First-principles data

CaSn(BO₃)₂ (space group R3̄)
functional: r²SCAN+rVV10
enthalpy of formation: -2.68 eV atom⁻¹

SrLaPrCo₂ThO₈ (space group P4bm)
functional: HSE06
V/N: 14.2 Å³/atom

YAl₃C₃ (space group P3̄1m), Heᵢ defect
functional: r2SCAN
remark: in a cell of 14 atoms
He binding energy (one added atom): -0.56 eV
relaxation volume of one He interstitial: 1.8 Å³

Tl₃In(SO₄)₄F₄(110) slab (space group P1̄)
functional: r²SCAN+rVV10
semilocal ionization energy: 8.85 eV
semilocal EA: 6.12 eV